DFT results

CsBr(110) [Pm-3m]/SrAu<sub>2</sub>O<sub>4</sub>(100) [I4<sub>1</sub>/a] interface / r2SCAN+rVV10 with HSE06 band edges / valence offset (film less substrate): 0.05 eV / conduction offset (film less substrate): 2.49 eV
Sr<sub>3</sub>GeO(100) [Pnma]/ZrS<sub>3</sub>(001) [P2<sub>1</sub>/m] interface / r2SCAN+rVV10 with HSE06 band edges / valence offset (film less substrate): 1.22 eV / conduction offset (film less substrate): -0.09 eV
NaBr(110) [Fm-3m]/BeS(110) [F-43m] interface / r2SCAN+rVV10 with HSE06 band edges / valence offset (film less substrate): -1.74 eV / conduction offset (film less substrate): -0.48 eV
Ta<sub>3</sub>N<sub>5</sub>(110) [Cmcm]/MgAl<sub>2</sub>O<sub>4</sub>(111) [Fd-3m] interface / r2SCAN+rVV10 with HSE06 band edges / valence offset (film less substrate): 2.17 eV / conduction offset (film less substrate): -2.86 eV
CdP<sub>2</sub>(100) [Pna2<sub>1</sub>]/Bi<sub>2</sub>MoO<sub>6</sub>(100) [Pca2<sub>1</sub>] interface / r2SCAN+rVV10 with HSE06 band edges / valence offset (film less substrate): 2.41 eV / conduction offset (film less substrate): 1.48 eV
Ba<sub>2</sub>Bi<sub>2</sub>O<sub>5</sub>(10-1) [P2<sub>1</sub>/c]/CaCd<sub>2</sub>P<sub>2</sub>(0001) [P-3m1] interface / r2SCAN+rVV10 with HSE06 band edges / valence offset (film less substrate): -1.84 eV / conduction offset (film less substrate): -0.73 eV
P-4m2 HgCdTe2(100) [zincblende (110)] on F-43m AgI(110), fit 2 / HSE06 (remark: not checked against measurements) / valence offset (film less substrate): 0.56 eV / conduction offset (film less substrate): -1.25 eV
RbH(100) [Fm-3m]/GeTe(100) [Fm-3m] interface / r2SCAN+rVV10 with HSE06 band edges / valence offset (film less substrate): -0.63 eV / conduction offset (film less substrate): 2.99 eV
BaTe<sub>2</sub>(100) [I4/mcm]/SrO(100) [Fm-3m] interface / r2SCAN+rVV10 with HSE06 band edges / valence offset (film less substrate): 1.96 eV / conduction offset (film less substrate): -1.73 eV
I41/a NbO2(100) on P63/mmc Sc2O2S(0001) / r2SCAN+rVV10 with HSE06 band edges / valence offset (film less substrate): 1.29 eV / conduction offset (film less substrate): -0.43 eV
I-4 Cu2ZnGeTe4(001) on Fm-3m MgO(100) / r2SCAN+rVV10 with HSE06 band edges / valence offset (film less substrate): 1.90 eV / conduction offset (film less substrate): -4.40 eV
MgAl<sub>2</sub>O<sub>4</sub>(100) [Fd-3m]/Ba<sub>2</sub>ZrO<sub>4</sub>(001) [I4/mmm] interface / r2SCAN+rVV10 with HSE06 band edges / valence offset (film less substrate): -1.54 eV / conduction offset (film less substrate): 1.12 eV
CdSnAs<sub>2</sub>(110) [I-42d]/CdSnP<sub>2</sub>(110) [I-42d] interface / HSE06 (remark: not checked against measurements) / valence offset (film less substrate): 0.42 eV / conduction offset (film less substrate): -0.60 eV
RbErO<sub>2</sub>(10-14) [R-3m]/SnS(100) [Pnma] interface / r2SCAN+rVV10 with HSE06 band edges (remark: 4f levels left out) / valence offset (film less substrate): -2.11 eV / conduction offset (film less substrate): 1.75 eV
MoSe<sub>2</sub>(0001) [P6<sub>3</sub>/mmc]/BiNbO<sub>4</sub>(010) [Pnna] interface / r2SCAN+rVV10 with HSE06 band edges / valence offset (film less substrate): 0.62 eV / conduction offset (film less substrate): -2.12 eV
TiS<sub>3</sub>(001) [P2<sub>1</sub>/m]/CaSe(100) [Fm-3m] interface / r2SCAN+rVV10 with HSE06 band edges / valence offset (film less substrate): -0.65 eV / conduction offset (film less substrate): -2.41 eV
CuAlSe<sub>2</sub>(101) [I-42d]/BN(0001) [P6<sub>3</sub>/mmc] interface / r2SCAN+rVV10 with HSE06 band edges / valence offset (film less substrate): 0.70 eV / conduction offset (film less substrate): -2.51 eV
P21/m V2O5(001) on P4/ncc Sr3SiO5(101) / r2SCAN+rVV10 with HSE06 band edges / valence offset (film less substrate): -1.90 eV / conduction offset (film less substrate): -4.67 eV
GdAlO<sub>3</sub>(100) [Pnma]/CsF(110) [Fm-3m] interface / r2SCAN+rVV10 with HSE06 band edges (remark: 4f levels left out) / valence offset (film less substrate): 1.48 eV / conduction offset (film less substrate): 0.98 eV
C2/c Y2SiO5(20-1) on C2/m ZnV2O6(10-1) / r2SCAN+rVV10 with HSE06 band edges / valence offset (film less substrate): 0.06 eV / conduction offset (film less substrate): 3.04 eV
CdSnAs<sub>2</sub>(100) [I-42d]/AgAlSe<sub>2</sub>(101) [I-42d] interface / r2SCAN+rVV10 with HSE06 band edges / valence offset (film less substrate): 0.60 eV / conduction offset (film less substrate): -1.52 eV
YCuO<sub>2</sub>(11-20) [P6<sub>3</sub>/mmc]/HfS<sub>2</sub>(0001) [P-3m1] interface / r2SCAN+rVV10 with HSE06 band edges / valence offset (film less substrate): 0.72 eV / conduction offset (film less substrate): 2.80 eV
Pm-3m CsBr(110) on Pmc21 AlInN2(100) [wurtzite (11-20)] / r2SCAN+rVV10 with HSE06 band edges / valence offset (film less substrate): -1.14 eV / conduction offset (film less substrate): 1.91 eV
MgAs<sub>4</sub>(100) [P4<sub>1</sub>2<sub>1</sub>2]/Cu<sub>3</sub>NbS<sub>4</sub>(110) [P-43m] interface / r2SCAN+rVV10 with HSE06 band edges / valence offset (film less substrate): 0.41 eV / conduction offset (film less substrate): -0.76 eV